First-principles data

O + Hg system (two neutral atoms in free space), lowest electronic state found / scalar-relativistic r2SCAN / ε_HOMO(R = 1.8 Å) -6.29 eV / ε_HOMO(R = 2 Å) -6.40 eV
Cl + Te system (two neutral atoms in free space), lowest electronic state found / scalar-relativistic r2SCAN / ε_HOMO(R = 0.6 Å) -3.05 eV / ε_HOMO(R = 0.7 Å) -3.73 eV / ε_HOMO(R = 0.8 Å) -3.51 eV / ε_HOMO(R = 0.9 Å) -3.37 eV / ε_HOMO(R = 1 Å) -3.44 eV / ε_HOMO(R = 1.1 Å) -3.51 eV
He + Hf system (two neutral atoms in free space), lowest electronic state found / scalar-relativistic r2SCAN / ε_HOMO(R = 2.4 Å) -3.71 eV / ε_HOMO(R = 2.6 Å) -3.68 eV / ε_HOMO(R = 2.8 Å) -3.67 eV / ε_HOMO(R = 3 Å) -3.69 eV / ε_HOMO(R = 3.25 Å) -3.72 eV
an isolated pair of neutral V and Hg atoms, lowest electronic state found / scalar-relativistic r2SCAN / ε_HOMO(R = 0.7 Å) -3.70 eV / ε_HOMO(R = 0.8 Å) -2.75 eV / ε_HOMO(R = 0.9 Å) -2.46 eV / ε_HOMO(R = 1 Å) -2.62 eV / ε_HOMO(R = 1.1 Å) -2.92 eV / ε_HOMO(R = 1.2 Å) -4.56 eV
an isolated pair of neutral Ca and Rh atoms, lowest electronic state found / scalar-relativistic r2SCAN / ε_HOMO(R = 2 Å) -3.40 eV
B + Tl system (two neutral atoms in free space), lowest electronic state found / scalar-relativistic r2SCAN / ε_HOMO(R = 1.8 Å) -5.23 eV / ε_HOMO(R = 2 Å) -4.92 eV
Li + Hf system (two neutral atoms in free space), lowest electronic state found / scalar-relativistic r2SCAN / ε_HOMO(R = 0.125 Å) -4.79 eV / ε_HOMO(R = 0.15 Å) -4.78 eV / ε_HOMO(R = 0.2 Å) -4.39 eV / ε_HOMO(R = 0.25 Å) -4.15 eV / ε_HOMO(R = 0.3 Å) -3.90 eV / ε_HOMO(R = 0.35 Å) -4.83 eV
H + Ba system (two neutral atoms in free space), lowest electronic state found / scalar-relativistic r2SCAN / ε_HOMO(R = 0.25 Å) -2.75 eV / ε_HOMO(R = 0.3 Å) -2.75 eV / ε_HOMO(R = 0.35 Å) -2.83 eV / ε_HOMO(R = 0.4 Å) -2.82 eV / ε_HOMO(R = 0.45 Å) -3.05 eV / ε_HOMO(R = 0.5 Å) -3.02 eV
an isolated pair of neutral Li and Ge atoms, lowest electronic state found / scalar-relativistic r2SCAN / ε_HOMO(R = 0.07 Å) -7.29 eV / ε_HOMO(R = 0.1 Å) -7.23 eV / ε_HOMO(R = 0.125 Å) -7.11 eV / ε_HOMO(R = 0.15 Å) -6.95 eV / ε_HOMO(R = 0.2 Å) -6.72 eV / ε_HOMO(R = 0.25 Å) -6.64 eV
Ne + Pd system (two neutral atoms in free space), lowest electronic state found / scalar-relativistic r2SCAN / ε_HOMO(R = 1.8 Å) -4.17 eV / ε_HOMO(R = 2 Å) -4.01 eV / ε_HOMO(R = 2.2 Å) -3.93 eV / ε_HOMO(R = 2.4 Å) -3.91 eV / ε_HOMO(R = 2.6 Å) -3.95 eV
an isolated pair of neutral Ag and Au atoms, lowest electronic state found / scalar-relativistic r2SCAN / ε_HOMO(R = 0.9 Å) -6.65 eV / ε_HOMO(R = 1 Å) -5.68 eV / ε_HOMO(R = 1.1 Å) -4.98 eV / ε_HOMO(R = 1.2 Å) -4.85 eV / ε_HOMO(R = 1.3 Å) -4.61 eV / ε_HOMO(R = 1.4 Å) -4.54 eV
S + Mo system (two neutral atoms in free space), lowest electronic state found / scalar-relativistic r2SCAN / ε_HOMO(R = 0.2 Å) -5.31 eV / ε_HOMO(R = 0.25 Å) -5.27 eV / ε_HOMO(R = 0.3 Å) -5.07 eV / ε_HOMO(R = 0.35 Å) -4.61 eV / ε_HOMO(R = 0.4 Å) -3.87 eV / ε_HOMO(R = 0.45 Å) -3.84 eV
Ti + Ba system (two neutral atoms in free space), lowest electronic state found / scalar-relativistic r2SCAN / ε_HOMO(R = 0.3 Å) -5.67 eV / ε_HOMO(R = 0.35 Å) -5.34 eV / ε_HOMO(R = 0.4 Å) -5.26 eV / ε_HOMO(R = 0.45 Å) -3.62 eV / ε_HOMO(R = 0.5 Å) -2.81 eV / ε_HOMO(R = 0.6 Å) -3.77 eV
an isolated pair of neutral Ni and Tl atoms, lowest electronic state found / scalar-relativistic r2SCAN / ε_HOMO(R = 0.8 Å) -5.18 eV / ε_HOMO(R = 0.9 Å) -5.48 eV / ε_HOMO(R = 1 Å) -5.64 eV / ε_HOMO(R = 1.1 Å) -5.35 eV / ε_HOMO(R = 1.2 Å) -4.32 eV / ε_HOMO(R = 1.3 Å) -3.81 eV
isolated neutral Te–Te atom pair, lowest electronic state found / scalar-relativistic r2SCAN / ε_HOMO(R = 0.8 Å) -2.92 eV / ε_HOMO(R = 0.9 Å) -2.65 eV / ε_HOMO(R = 1 Å) -2.99 eV / ε_HOMO(R = 1.1 Å) -3.28 eV / ε_HOMO(R = 1.2 Å) -3.52 eV / ε_HOMO(R = 1.3 Å) -3.72 eV
N + Rh system (two neutral atoms in free space), lowest electronic state found / scalar-relativistic r2SCAN / ε_HOMO(R = 0.15 Å) -6.04 eV / ε_HOMO(R = 0.2 Å) -3.89 eV / ε_HOMO(R = 0.25 Å) -3.96 eV / ε_HOMO(R = 0.3 Å) -4.16 eV / ε_HOMO(R = 0.35 Å) -4.21 eV / ε_HOMO(R = 0.4 Å) -4.24 eV